{"formula": "deprotonation of [Mg(C6H4O2)(H2O)4] in water to give [Mg(C6H4O2)(OH)(H2O)2]⁻, H2O and H⁺", "case": "ligand, in any protonation state: catecholate", "xc": "ωB97M-V/SMD//B3LYP-D4 with no outer waters and a literature proton hydration energy", "remark": "this method missed its lab check; the method's mean absolute error on like measurements is 4.1 log units", "acidity constant pK_a at 25 °C": 13.1, "standard Gibbs free energy change for the reaction at 25 °C [kJ/mol]": 74.8}
{"formula": "solution-phase equilibrium [Mn(C2HO4)(H2O)4]⁺ ⇄ [Mn(C2O4)(H2O)4] + H⁺ (solvent: water)", "case": "ligand, in any protonation state: oxalate", "xc": "ωB97M-V/C-PCM//B3LYP-D4 with no outer waters and a literature proton hydration energy", "remark": "the same calculation in ωB97M-V/SMD missed its lab check", "acidity constant pK_a at 25 °C": 0.0}
{"formula": "solution-phase equilibrium [Mg(C3H3O4)(H2O)4]⁺ ⇄ [Mg(C3H2O4)(H2O)4] + H⁺ (solvent: water)", "case": "ligand, in any protonation state: malonate", "xc": "r2SCAN-D4/SMD//B3LYP-D4 with 12 explicit outer waters", "remark": "the same calculation in ωB97M-V/SMD missed its lab check; the method's mean absolute error on like measurements is 2.6 log units", "acidity constant pK_a at 25 °C": 5.2}
{"formula": "aqueous [As(C6H4O2)(OH)4]⁻ ⇌ [AsO3(C6H5O2)]²⁻ + H2O + H⁺", "case": "ligand, in any protonation state: catecholate", "xc": "ωB97M-V/C-PCM//B3LYP-D4 with no outer waters and a literature proton hydration energy", "remark": "the same calculation in ωB97M-V/SMD missed its lab check", "acidity constant pK_a at 25 °C": 16.5}
{"formula": "solution-phase equilibrium [Sn(CH3N5)(OH)(H2O)2]⁺ ⇄ [Sn(CH2N5)(OH)(H2O)2] + H⁺ (solvent: water)", "case": "ligand, in any protonation state: 5-aminotetrazolate", "xc": "r2SCAN-D4/SMD//B3LYP-D4 with 12 explicit outer waters", "remark": "the same calculation in ωB97M-V/SMD missed its lab check; the method's mean absolute error on like measurements is 2.6 log units", "acidity constant pK_a at 25 °C": 0.6}
{"formula": "acid dissociation [La(C5H7O2)(H2O)7]²⁺ ⇌ [La(C5H7O2)(OH)(H2O)4]⁺ + 2 H2O + H⁺ in water", "case": "ligand, in any protonation state: acetylacetonate", "xc": "LC-ωPBE-D3(BJ)/SMD//B3LYP-D4 with no outer waters and a literature proton hydration energy", "remark": "the same calculation in ωB97M-V/SMD missed its lab check; the method's mean absolute error on like measurements is 4.1 log units", "acidity constant pK_a at 25 °C": 12.9}
{"formula": "deprotonation of [Fe(C6H4O2)(H2O)4] in water to give [Fe(C6H4O2)(OH)(H2O)2]⁻, H2O and H⁺", "case": "ligand, in any protonation state: catecholate", "xc": "ωB97M-V/SMD//B3LYP-D4 with no outer waters and a literature proton hydration energy", "remark": "this method missed its lab check; the method's mean absolute error on like measurements is 4.1 log units", "acidity constant pK_a at 25 °C": 9.8, "standard Gibbs free energy change for the reaction at 25 °C [kJ/mol]": 56.1}
{"formula": "acid dissociation [Bi(C5H7O2)(H2O)6]²⁺ ⇌ [Bi(C5H7O2)(OH)(H2O)2]⁺ + 3 H2O + H⁺ in water", "case": "ligand, in any protonation state: acetylacetonate", "xc": "ωB97M-V/C-PCM//B3LYP-D4 with no outer waters and a literature proton hydration energy", "remark": "the same calculation in ωB97M-V/SMD missed its lab check", "acidity constant pK_a at 25 °C": -2.3}
{"formula": "formation of the [Au(NO3)(OH)]⁻ anion by H⁺ release from aqueous [Au(NO3)(H2O)]", "case": "ligand, in any protonation state: nitrate", "xc": "ωB97M-V/C-PCM//B3LYP-D4 with no outer waters and a literature proton hydration energy", "remark": "the same calculation in ωB97M-V/SMD missed its lab check", "acidity constant pK_a at 25 °C": 2.3}
{"formula": "loss of H⁺ and H2O from [Sn(C3H3O4)(H2O)3]⁺ to give [Sn(C3H2O4)(H2O)2] in water", "case": "ligand, in any protonation state: malonate", "xc": "ωB97M-V/SMD//B3LYP-D4 with 12 explicit outer waters", "remark": "this method missed its lab check; the method's mean absolute error on like measurements is 1.6 log units", "acidity constant pK_a at 25 °C": 2.3, "standard Gibbs free energy change for the reaction at 25 °C [kJ/mol]": 12.9}
{"formula": "the aqueous equilibrium [Ce(HO2)(H2O)7]³⁺ ⇌ [Ce(O2)(H2O)7]²⁺ + H⁺", "case": "ligand, in any protonation state: peroxide", "xc": "PBE0-D3(BJ)/SMD//B3LYP-D4 with 12 explicit outer waters", "remark": "the same calculation in ωB97M-V/SMD missed its lab check; the method's mean absolute error on like measurements is 2.2 log units", "acidity constant pK_a at 25 °C": -3.0}
{"formula": "loss of H⁺ and H2O from [Ca(NO3)(H2O)6]⁺ to give [Ca(NO3)(OH)(H2O)4] in water", "case": "ligand, in any protonation state: nitrate", "xc": "PBE0-D3(BJ)/SMD//B3LYP-D4 with 12 explicit outer waters", "remark": "the same calculation in ωB97M-V/SMD missed its lab check; the method's mean absolute error on like measurements is 2.2 log units; a species may have a lower form", "acidity constant pK_a at 25 °C": 9.9}
{"formula": "solution-phase equilibrium [Ru(C2H4NO2)2(H2O)2]⁺ ⇄ [Ru(C2H4NO2)2(OH)(H2O)] + H⁺ (solvent: water)", "case": "ligand, in any protonation state: glycinate", "xc": "LC-ωPBE-D3(BJ)/SMD//B3LYP-D4 with no outer waters and a literature proton hydration energy", "remark": "the same calculation in ωB97M-V/SMD missed its lab check; the method's mean absolute error on like measurements is 4.1 log units", "acidity constant pK_a at 25 °C": 4.9}
{"formula": "the aqueous equilibrium [Ce(SO4)(H2O)7]²⁺ + H2O ⇌ [Ce(SO4)(OH)(H2O)7]⁺ + H⁺", "case": "ligand, in any protonation state: sulfate", "xc": "LC-ωPBE-D3(BJ)/SMD//B3LYP-D4 with no outer waters and a literature proton hydration energy", "remark": "the same calculation in ωB97M-V/SMD missed its lab check; the method's mean absolute error on like measurements is 4.1 log units", "acidity constant pK_a at 25 °C": -1.3}
{"formula": "acid dissociation equilibrium [In(C3H4N2)2(H2O)4]³⁺ ⇌ [In(C3H4N2)2(OH)(H2O)3]²⁺ + H⁺ in water", "case": "ligand, in any protonation state: imidazole", "xc": "LC-ωPBE-D3(BJ)/SMD//B3LYP-D4 with no outer waters and a literature proton hydration energy", "remark": "the same calculation in ωB97M-V/SMD missed its lab check; the method's mean absolute error on like measurements is 4.1 log units", "acidity constant pK_a at 25 °C": 1.7}
{"formula": "formation of the [TaOF2(OH)2(H2O)]⁻ anion by H⁺ release from aqueous [TaF2(OH)3(H2O)]", "xc": "ωB97M-V/C-PCM//B3LYP-D4 with no outer waters and a literature proton hydration energy", "remark": "the same calculation in ωB97M-V/SMD missed its lab check", "acidity constant pK_a at 25 °C": 3.0}
{"formula": "conversion of aqueous [La(C4H5O6)(H2O)8]²⁺ to [La(C4H4O6)(H2O)7]⁺ and H⁺ accompanied by loss of one H2O", "case": "ligand, in any protonation state: L-tartrate", "xc": "r2SCAN-D4/SMD//B3LYP-D4 with 12 explicit outer waters", "remark": "the same calculation in ωB97M-V/SMD missed its lab check; the method's mean absolute error on like measurements is 2.6 log units", "acidity constant pK_a at 25 °C": 0.0}
{"formula": "deprotonation of [FeCl3(H2O)3] in water to give [FeCl3(OH)(H2O)]⁻, H2O and H⁺", "xc": "ωB97M-V/C-PCM//B3LYP-D4 with no outer waters and a literature proton hydration energy", "remark": "the same calculation in ωB97M-V/SMD missed its lab check", "acidity constant pK_a at 25 °C": -0.3}